Computed values

Task: estimate the r2SCAN+rVV10 result for the reaction O-Zr(NEtMe)3* + H2O → O-Zr(NEtMe)2(OH)* + HNEtMe (co-reactant's ligand exchange; following O-H* + Zr(NEtMe)4 → O-Zr(NEtMe)3* + HNEtMe; the grafted Zr is bonded to one O and one OH of the surface) on α-cristobalite SiO2(101) with single silanols (one OH per surface Si) at 4.9 per nm² (slab model with a 1.63 nm² lateral cell) (remark: not checked against measurements).
Answer: ΔE_ads before reaction (negative if bound) -0.79 eV and energy of reaction between isolated reactants and isolated products -0.63 eV

Q: What does transition-state theory on rev-vdW-DF2//r2SCAN+rVV10 give for the reaction MoF6 → MoF5* + F* (dissociative adsorption) on monoclinic-phase HfO2(-111) with no adsorbates (slab model with a 1.31 nm² lateral cell) (remark: r2SCAN+rVV10 missed its lab check on barriers; a higher saddle may lie on the way; a lower path may exist; the saddle covers only a later part of the step)?
A: The log10 of the rate constant in s⁻¹ from the start of the path at 100 °C is 1.2, the log10 of the rate constant in s⁻¹ from the start of the path at 200 °C is 3.4, the log10 of the rate constant in s⁻¹ from the start of the path at 300 °C is 4.9 and the log10 of the rate constant in s⁻¹ from the start of the path at 400 °C is 5.9.

Q: What does rev-vdW-DF2//r2SCAN+rVV10 give for the reaction Al* + 3 F* + 3 SiI4(g) → Al vacancy + AlI3(g) + 3 SiFI3(g) at a top Al atom (originally bonded to 5 F) on AlF3 in amorphous form (periodic surface cell, 1.39 nm² in area) (remark: r2SCAN+rVV10 missed its lab check on which materials etch; one site of one small amorphous model)?
A: The overall reaction energy per removed atom is 3.19 eV.

Q: What does optB88-vdW//rev-vdW-DF2 give for the reaction CH3CHCH2N(CH3)CH3* → CH3CHCHN(CH3)CH3* + H* on Ni/Si-terminated NiSi(111) (remark: not checked against measurements)?
A: The ΔE_r (each adsorbed species calculated separately) is -0.10 eV.

Task: estimate the DD-RSH-CAM result for a Cd-on-Bi substitution in orthorhombic Bi2O9SrTa2 (Cmc2_1) (remark: this charge state isn't settled).
Answer: nearest-neighbor Cd-O distance (charge state +1) 2.16 Å, Δr(Cd) from the lattice site, q = +1 0.24 Å, nearest-neighbor Cd-O distance (charge state -1) 2.22 Å and Δr(Cd) from the lattice site, q = -1 0.13 Å

Q: What does RPBE//rev-vdW-DF2 give for the decomposition of adsorbed cyclo[CH2CH2CH2CHCHCH] to adsorbed 1,3-cyclohexadiene and adsorbed H on Ni(111) (chd: 1,3-cyclohexadiene)?
A: The activation barrier relative to the adsorbed reactant is 0.74 eV.

Q: What does RPBE//rev-vdW-DF2 give for Rh(211) slab with an OH adsorbate layer (slab area 1.07 × 10⁻¹⁴ cm² per cell)?
A: The E_form per adsorbate (mean, 15.9 nm⁻², reference states H2O(g), H2(g)) is 0.59 eV and the E_form per adsorbate (mean, 16.9 nm⁻², reference states H2O(g), H2(g)) is 0.65 eV.

Q: What does r2SCAN give for an O atom (bonded to 2 In, 1 Ga and 1 Zn; 3.68 Å from the defect) at interstitial H (charge +1; as a hydroxyl; nearest metals Ga at 2.3 Å, Ga at 2.5 Å, Zn at 2.7 Å, Ga at 3.3 Å and In at 3.3 Å) in amorphous multicomponent oxide with In, Ga and Zn cations in a mole ratio of 2:1:2 (remark: such values missed their lab check; a learned potential made the glass; includes a lasting rearrangement of the glass)?
A: The ¹⁷O quadrupolar coupling constant C_Q is 2.31 MHz and the η (EFG) is 0.47.